Ca2AgGa6Sn (No. 115) | r2SCAN meta-GGA | free-carrier plasma frequency 4.65 eV | rms Fermi velocity ⟨v_F²⟩^(1/2) 9.03 ×10⁵ m/s | ρ0λ product 21.5 ×10⁻¹⁶ Ω m² | ωp,min 2.00 eV | max. plasma freq. 5.52 eV | ρ × λ (best axis) 15.6 ×10⁻¹⁶ Ω m²
C9H9Cl2NO (No. 2) | r2SCAN+rVV10 | minimum carbon–hydrogen bond distance d_min 1.08 Å | minimum carbon–oxygen bond distance d_min 1.22 Å | minimum carbon–nitrogen bond distance d_min 1.37 Å | minimum C–C interatomic distance 1.39 Å | minimum nitrogen–chlorine bond distance d_min 1.73 Å | minimum carbon–chlorine bond distance d_min 1.74 Å
Cs2Ni3Se4 (No. 69) | r2SCAN + spin-orbit coupling | VB spin splitting 0.00 meV | valence-band spin-splitting coefficient α 0.00 eV Å | energy separation of the spin-split conduction bands 0.00 meV | conduction-band spin-splitting constant α 0.00 eV Å
Ba2MnNbS6 (No. 166) | HSE06 hybrid DFT | theoretical energy gap 0.0 eV